Calculated properties

* film of bcc Nb(100) on rhombohedral NaHF2(01-12): r²SCAN+rVV10 shortest distance across the interface 2.27 Å, interface dipole potential step ΔV 1.85 eV
* film of cubic YH2(111) on monoclinic Te2O5(001): r²SCAN+rVV10 shortest distance across the interface 2.14 Å, interface dipole potential step ΔV -2.63 eV
* film of TiSi2(001) (Fddd) on tetragonal PrSF(001): r²SCAN+rVV10 shortest distance across the interface 2.45 Å, interface dipole potential step ΔV -0.846 eV
* P6/mmm YSi2(10-10) on P212121 BaSiO3(001): r²SCAN+rVV10 shortest distance across the interface 1.88 Å, interface dipole potential step ΔV 2.70 eV
* film of cubic Co2MnSi(211) on orthorhombic Ca2Si(001): r²SCAN+rVV10 shortest distance across the interface 2.29 Å, interface dipole potential step ΔV 1.57 eV
* film of cubic ScPt3(110) on cubic BP(110): r²SCAN+rVV10 shortest distance across the interface 2.11 Å, interface dipole potential step ΔV -0.650 eV
* film of trigonal MgCl2(0001) on orthorhombic SrSi6N8(110): r²SCAN+rVV10 shortest distance across the interface 3.19 Å
* film of MAX-phase Ti2AlN(0001) on cubic BaO(100), coincidence cell 2: r²SCAN+rVV10 shortest distance across the interface 1.78 Å, interface dipole potential step ΔV 3.02 eV